Calculated properties

With PBEsol, we obtain for rock-salt PbTe (No. 225) (+2.25% biaxial strain in the (001) plane) a computed bandgap of 0.7 eV. In experiments on unstrained PbTe (Fm-3m), the band gap is 0.31 eV (direct).